The (10-10) surface of IrTe2 in P-3m1 (6.8 Å film) was studied in PET-MAD-S 1.6 (machine-learned potential), where its surface energy per unit area equals 0.69 J/m2.
A (11-20)-oriented surface of rhombohedral Y2CSe in R-3m, no. 166 (thickness t = 7.4 Å) was studied in MACE-MPA-0 (machine-learned potential), where its surface energy per unit area equals 1.29 J/m2.
Within DFT-PBE, a (10-10)-oriented surface of wurtzite indium monoantimonide (thickness t = 4.0 Å) is found to have a surface energy per unit area of 0.28 J/m2.
A (0 1 0)-oriented surface of baddeleyite-type hafnium(IV) oxide (thickness t = 5.2 Å) was studied in PET-MAD-S 1.6 (machine-learned potential), where its surface energy per unit area equals 2.77 J/m2.
Within WC, a (1 1 0)-oriented surface of CsCl-type CdSc (thickness t = 9.9 Å) (remark: doubtful: it includes the strain energy of another functional's geometry) is found to have a surface energy per unit area of 1.28 J/m2.
Within PW91, the (11-20) surface of Zr2NC in R-3m (8.2 Å film) is found to have a surface energy per unit area of 3.02 J/m2.
The (010) surface of InGaN2 in Pmc21 (5.8 Å film) was studied in SevenNet-0 (machine-learned potential), where its surface energy per unit area equals 1.15 J/m2.
A (1 1 0)-oriented surface of tetragonal Al2CuCo in P4/mmm, no. 123 (thickness t = 4.0 Å) was studied in PW91 (remark: doubtful: it includes the strain energy of another functional's geometry), where its surface energy per unit area equals 1.63 J/m2.
Within DFT-PBEsol, a (11-20)-oriented surface of rhombohedral PbCdSSe in R3m, no. 160 (thickness t = 8.1 Å) is found to have a surface energy per unit area of 0.38 J/m2.
Within PET-OMat-S (machine-learned potential), a (11-20)-oriented surface of rhombohedral Sn2CGe in R3m, no. 160 (thickness t = 3.9 Å) is found to have a surface energy per unit area of 0.45 J/m2.
The (010) surface of GeSi2N4 in P21/m (6.0 Å film) was studied in DFT (LDA) (remark: doubtful: it includes the strain energy of another functional's geometry), where its surface energy per unit area equals 2.75 J/m2.
The (001) surface of CoB in Pnma (7.8 Å film) was studied in DFT-PBE, where its surface energy per unit area equals 3.09 J/m2.
A (1 1 0)-oriented surface of tetragonal PtCu in P4/mmm, no. 123 (thickness t = 3.9 Å) was studied in DFT-PBEsol (remark: doubtful: it includes the strain energy of another functional's geometry), where its surface energy per unit area equals 2.21 J/m2.
Within rSCAN, a (1 1 0)-oriented surface of orthorhombic BaGe5 in Imma, no. 74 (thickness t = 6.3 Å) (remark: doubtful: it includes the strain energy of another functional's geometry) is found to have a surface energy per unit area of 0.55 J/m2.
Within DFT-PBE, the (100) surface of ScTaO4 in Cmmm (10.1 Å film) is found to have a surface energy per unit area of 2.02 J/m2.
Within DFT-PBEsol, a (11-20)-oriented surface of hexagonal Fe2SeTe in P-6m2, no. 187 (thickness t = 5.8 Å) is found to have a surface energy per unit area of 0.85 J/m2.
Within PBE+D3, a (0 1 0)-oriented surface of monoclinic ZnMgO2 in Cm, no. 8 (thickness t = 8.2 Å) (remark: doubtful: it includes the strain energy of another functional's geometry) is found to have a surface energy per unit area of 1.49 J/m2.
As measured, TiO2 (rutile, P42/mnm) has a mean surface energy of 2.2 J/m² (calorimetry). Within Buckingham (force field), the (001) surface of TiO2-II in Pbcn (9.8 Å film) is found to have a surface energy per unit area of 1.90 J/m2.
A (11-20)-oriented surface of rhombohedral Al2In3P3As2 in R3m, no. 160 (thickness t = 4.1 Å) was studied in DFT-PBE, where its surface energy per unit area equals 0.46 J/m2.
A (1 0 0)-oriented surface of monoclinic MoWSi4 in C2/m, no. 12 (thickness t = 3.9 Å) was studied in DFT-PBE (remark: doubtful: it includes the strain energy of another functional's geometry), where its surface energy per unit area equals 2.34 J/m2.
Within revPBE, the (101) surface of BaZn2P2 in I4/mmm (11.4 Å film) (remark: doubtful: it includes the strain energy of another functional's geometry) is found to have a surface energy per unit area of 0.49 J/m2.
Within PBEsol+D3, a (0 1 0)-oriented surface of monoclinic BaNCSCl in P2_1/m, no. 11 (thickness t = 9.3 Å) (remark: doubtful: it includes the strain energy of another functional's geometry) is found to have a surface energy per unit area of 0.37 J/m2.
Within DFT (LDA), the (100) surface of ThPt2Si2 in P4/nmm (8.5 Å film) (remark: doubtful: it includes the strain energy of another functional's geometry) is found to have a surface energy per unit area of 1.76 J/m2.
Within PBE+D3, a (1 1 0)-oriented surface of β-PbLi (thickness t = 9.9 Å) (remark: doubtful: it includes the strain energy of another functional's geometry) is found to have a surface energy per unit area of 0.66 J/m2.